| Formula | Symmetry | Method | Lowest optical phonon at the zone centre (negative if imaginary) [cm⁻¹] |
|---|---|---|---|
| CuAuInSn2 | P3m1 | HSE | 53.46 |
| Hf4GaO8 | F-43m | SevenNet-0 (machine-learned potential) | -92.38 |
| Sn$_4$La$_3$Ge$_2$ | C2/m | GGA-PBEsol | 53.73 |
| ordered TiGe$_{0.4}$Si$_{0.6}$ | P2/m | MACE-MPA-0 (machine-learned potential) | -88.05 |